Computed values

| Formula | System | Method | Remark | Result |
|---|---|---|---|---|
| (2×2)-O/Ir(111), 0.25 ML in fcc hollow sites | band of the umbrella of CH3 bonded to C (mixed with the C-C stretch of CH bonded to two C and Ru; bend of CH bonded to two C and Ru; one mode per cell) at the reacting site after the step Ru(EtCp)2 → C14H17Ru* + H* (Ru(EtCp)2 dissociates at a C-H bond of an ethyl's CH3), in-plane cell area of 1.0 nm² | DFT (PBEsol) | not checked against measurements; the product may have lower forms | IR intensity per cell with the field normal to the surface 0.2 km/mol |
| bare (100)-oriented TiN surface | one impact of a neutral 25 eV F atom, normal incidence, impact parameter 1.08 Å to a topmost N and 1.12 Å to Ti at 0.2 Å below the top, T = 0 K, at maximum force on the projectile | r²SCAN molecular dynamics | one trajectory, not a mean | projectile force F_proj 45.1 eV/Å; projectile–nearest Ti distance 1.30 Å; signed depth of the projectile from the uppermost host atom (positive downward) -0.49 Å; projectile kinetic energy E_k 9.42 eV |
| MgCp2 adsorbed on amorphous HfO2 with 6.7 F per nm² | coverage 0.84 per nm², intact | r²SCAN+rVV10 | not checked against measurements; partly dissociated, with a bond stretched by over 18%; one small patch, and a learned potential made the glass; the surface is metastable, as it has a lower form; a bond of the surface opens | E_ads (negative for stable adsorption) -1.48 eV |
| low-cristobalite SiO₂ (101) facet terminated by single silanols at 4.9/nm² | O atom (in C12H14O3Y; bonded to 2 O) of the adsorbed product of the step O-Y(MeCp)2* + O3 → O-Y(MeCp)(MeCpO3)* (earlier: Y(MeCp)3 binds at O-H and loses MeCp as MeCpH), areal coverage of 0.61 per square nanometer | r²SCAN on r²SCAN+rVV10 geometries | the product may have lower forms | atoms-in-molecules (AIM) charge on O in the ground state -0.06 e |